Computed values

According to rev-vdW-DF2, O₂(ads) on Ru(0001) at a preadsorbed 1,5-COD coverage of 1.3 nm⁻² (1.59 nm² cell, cod: 1,5-cyclooctadiene) (remark: an adsorbed state may be short-lived; it may split as it lands) has a d(O_ads–Ru_surf), shortest of 1.97 Å and a d_O–O of the adsorbed species of 1.45 Å.